Simulation summary

Within transition-state theory on HSE06-D3(BJ)//r2SCAN+rVV10, SiHCl3 adsorbed on amorphous SiO2 with 4.1 OH/nm² (in-plane cell area 1.45 nm², pressure of the gas 10 Pa) (remark: not checked against measurements; one patch of a glass that a learned potential made; the slab has a lower form) is found to have a log10 of the equilibrium fractional coverage by the intact molecule, ignoring reactions (250 °C) of -5.3.